Computed values

Within PET-OMat-S+D3(BJ) (machine-learned potential), AsGaIn2Sb2 (space group P3m1) (4.5 GPa) (remark: without LO-TO splitting) is found to have a highest optical phonon frequency at Γ of 232 1/cm.